Simulation summary

* D019 Fe3Ga (P63/mmc), -0.8% biaxial strain in the (10-10) plane: PBEsol unit cell dimension c 4.079 angstrom, density 8.611 g/cm3, average nearest-neighbour interatomic distance 2.457 angstrom, d<sub>min</sub>(Fe–first shell) 2.425 angstrom, maximum first-shell Fe–neighbour separation r<sub>max</sub> 2.659 angstrom, ε<sub>⊥</sub> (normal to the (10-10) plane) 0.672 %
* CaMg<sub>2</sub>P<sub>2</sub> (#164), -2.4% uniaxial strain along [0001]: PET-OMat-S (machine-learned potential) strain energy 3.390 meV per atom, uniaxial stress (tension positive) -2.040 GPa
* CdAlSiN<sub>3</sub> (#4): SevenNet-l3i5 (machine-learned potential) atomic volume 11.6 Å³/atom
* Na2CdSiSe2Te2 (C2), on the lattice of Ag2CdSiSe2Te2: HISS+SOC calculated electronic band gap 2.34 eV
* Ba<sub>2</sub>SrO<sub>3</sub> (#71), -1.5% uniaxial strain along [010]: r2SCAN maximum first-shell Ba–neighbour separation r<sub>max</sub> 2.844 angstrom, mean lateral strain ε<sub>lat</sub> 0.396 %
* Ga2Te3 (I41md), -0.75% biaxial strain in the (001) plane: optPBE-vdW calculated minimum direct band gap 1.032 eV
* Mo3WO12 (Cm): optB86b-vdW calculated electronic band gap 1.24 eV
* ordered Zn<sub>0.75</sub>Hg<sub>0.25</sub>S (#215): r2SCAN energy relative to the composition-weighted average of ZnS and HgS in their F-43m forms 18.69 meV per atom